Simulation summary

PBEsol on HSE06 geometries run on diamond cubic elemental silicon, Cd_i center, charge +1, spin 1/2, about Td symmetry, nucleus: Si with 4 Si at 2.34 to 2.47 Å and 1 Cd at 2.54 Å, 2.54 Å from the atom with the most spin, mean of 4 alike (remark: this charge is never the stable one; probably depends on the cell's size) finished: atomic spin population (Voronoi partitioning) = 0.024 electrons
PBEsol on HSE06 geometries run on β-trisilicon tetranitride, P_Si-P_Si complex, charge +1, spin 1/2, about C1 symmetry, nucleus: Si with 4 N at 1.72 to 1.76 Å, 3.02 Å from the atom with the most spin (remark: this charge is never the stable one) finished: atomic spin population (Voronoi partitioning) = 0.009 electrons
PBEsol on HSE06 geometries run on alpha-quartz silicon dioxide (space group P3221, no. 154), C_O-H_i complex, charge 0, spin 1/2, about C1 symmetry, nucleus: Si with 3 O at 1.61 to 1.62 Å and 1 C at 1.80 Å, 1.8 Å from the atom with the most spin, mean of 2 alike finished: atomic spin population (Voronoi partitioning) = 0.021 electrons
PBEsol on HSE06 geometries run on baddeleyite-type hafnium dioxide, O_i center, charge -1, spin 1/2, about C1 symmetry, nucleus: Hf with 7 O at 2.05 to 2.25 Å, 3.17 Å from the atom with the most spin (remark: this charge is never the stable one) finished: atomic spin population (Voronoi partitioning) = -0.003 electrons
r²SCAN on HSE06 geometries run on 3C-SiC (space group F-43m), O on C's site, 3C polytype, charge +1, spin 1/2, about Td symmetry, nucleus: C with 4 Si at 1.88 to 1.89 Å, 4.66 Å from the atom with the most spin, mean of 12 alike (remark: the cell is far too small for this state) finished: atomic spin population (Voronoi partitioning) = 0.004 electrons